Simulation summary

* θ-Al$_2$O$_3$, O-site N, q = 0, S = 1/2, 3-fold coordinated O site with a mean Al–O distance of 1.79 Å, approximate Cs symmetry: PBEsol on HSE06 geometries total spin population on the Al atoms 0.01 electrons, total spin population on the N atoms 0.78 electrons, total spin population on the O atoms 0.21 electrons